Q: What does PET-OMat-S (machine-learned potential) give for Ta2WRu [P4/mmm] (uniaxial strain ε = -1.5% along [110])?
A: The volume is 16 A^3/atom.

Q: What does CHGNet 0.3.0 (machine-learned potential) give for PdCd [P-6m2] (at the lattice parameters of AgCd)?
A: The Voigt–Reuss–Hill shear modulus is 3.23 GPa, the Young's modulus (Voigt–Reuss–Hill average) is 9.49 GPa, the second-order elastic constant C11 is 58.93 GPa, the second-order elastic constant C12 is 45.19 GPa, the second-order elastic constant C13 is 44.05 GPa and the second-order elastic constant C33 is 74.69 GPa.

Task: estimate the GFN1-xTB (tight binding) result for Al3P2As [P3m1] (at the lattice parameters of Ga3P2As).
Answer: second-order elastic constant C44 28.25 GPa

Q: What does GGA-PBEsol give for RuCoNi [I4mm]?
A: The formation energy is 0.1 eV/atom.

Task: estimate the HSE result for ScGe2SbTe5 [P3m1] (+3% biaxial (0001) strain at constant perpendicular cell length).
Answer: theoretical minimum direct energy gap 0.751 eV

Task: estimate the GGA-PBEsol result for D022 TiAl3.
Answer: volume 16 A^3/atom

Task: estimate the DFT-LDA result for Co2Au3In3 [P3m1] (uniaxial strain ε = +1.5% along [0001]) (remark: doubtful).
Answer: strain energy 0.355 meV/atom

Q: What does GGA-PBEsol give for Hf2Zr3N5 [I4/mmm]?
A: The lattice constant a is 3.198 Å, the lattice constant c is 22.70 Å, the calculated density is 10.02 g/cm^3 and the average nearest-neighbour interatomic distance is 2.249 Å.

Q: What does GGA-PBEsol give for NbTeF2 [P4/mmm] (+3.6% biaxial strain in the (001) plane)?
A: The (001) out-of-plane strain is -0.556 %.

Q: What does PBE+D3(BJ) give for CoVS2Se2 [P-6m2]?
A: The formation energy is -0.5 eV/atom.

Q: What does GGA-PBE give for AlTaO4 [P-4m2]?
A: The theoretical minimum direct energy gap is 3.180 eV.

Q: What does MACE-MPA-0 (machine-learned potential) give for YIn3N4 [Cmmm]?
A: The formation energy is -0.2 eV/atom.